Computed values

When Hf2Mn3Fe (R-3m, no. 166) (-1% strain applied along the [0001] axis) is calculated with r²SCAN, the magnetic moment is 0.92 μB/atom. We ran HSE06 on In3GaSbAs3 (R3m, no. 160) and found that its volume is 28.6 Å³/atom. We ran HSE06 on Ba5Bi2O2 (P4/mmm, no. 123) and found that its lattice constant a is 5.386 Å, its lattice constant c is 10.64 Å, its density is 6.113 g/cm³, its mean distance to the nearest neighbour is 2.883 Å and its mean distance from Ba to its 2 nearest neighbours is 2.692 Å. We ran r²SCAN on WMoRh6 (P-6m2, no. 187) and found that its density of states within about 0.2 eV of the Fermi level is 0.770 states/eV per atom. When InSbSe3 (Cmc21) (-1.5% uniaxial strain along [100]) is calculated with r²SCAN+D3(BJ), the lattice constant a is 3.892 Å, the lattice constant b is 19.92 Å, the lattice constant c is 6.865 Å, the density is 5.910 g/cm³, the mean distance to the nearest neighbour is 2.712 Å and the shortest distance from Se to its first shell of neighbours is 2.685 Å. In experiments on unstrained InSbSe3 (α, orthorhombic), the density is 6.16 g/cm³. When Sr2PtAl (R3m, no. 160) (+2% strain applied along the [11-20] axis) is calculated with MACE-MPA-0 (machine-learned potential), the volume is 34.2 Å³/atom. When NbVF6 (I4/mmm, no. 139) (+1% strain applied along the [110] axis) is calculated with LDA, the density of states within about 0.4 eV of the Fermi level is 0.557 states/eV per atom and the largest spin moment on one atom is 2.221 μB. When PtAgCu3 (R3m, no. 160) is calculated with vdW-DF-C09, the density of states within about 0.2 eV of the Fermi level is 0.326 states/eV per atom. When Ta2NbWRu2 (Cmmm, no. 65) (-3% strain applied along the [001] axis) is calculated with r²SCAN, the density of states within about 0.2 eV of the Fermi level is 0.622 states/eV per atom, the energy relative to the unstrained cell is 13.09 meV/atom and the uniaxial stress, positive in tension is -9.091 GPa. We ran LAK on CsScGeBr3Cl3 (P1) (on the lattice of RbScGeBr3Cl3) and found that its calculated band gap is 3.27 eV. We ran LAK on Ca3In3S3I2Cl (Cm) (remark: doubtful: it includes the strain energy of another functional's geometry) and found that its energy of mixing from CaInSCl and CaInSI in the R3m structure is -0.863 meV/atom. We ran LDA on chalcopyrite LiAlTe2 and found that its formation energy is -0.69 eV/atom. When Au2AgZn (P4/mmm, no. 123) (12 GPa) is calculated with AM05, the volume is 14.9 Å³/atom. When Ba2HfO4 (I4/mmm, no. 139) is calculated with GGA-PBEsol (remark: without LO-TO splitting), the highest zone-center phonon is 541 cm-1. We ran GGA-PBEsol on BaGeN2 (P4/nmm, no. 129) (remark: without LO-TO splitting) and found that its highest zone-center phonon is 687 cm-1. We ran MACE-MPA-0 (machine-learned potential) on Ca2MgY3Te3Se3 (Cm) and found that its formation energy is -1.53 eV/atom.